crystal  space group  theory  result
InScO3  P63/mmc  DFT (PBE)  lowest optical phonon frequency at Γ (imaginary shown as negative) 68.79 cm^-1; mean high-frequency relative permittivity 4.676; n∞ (orientational average) 2.162; extraordinary minus ordinary refractive index -0.017
WZrN2  #156  SevenNet-0 (machine-learned potential)  lowest optical phonon frequency at Γ (imaginary shown as negative) 33.62 cm^-1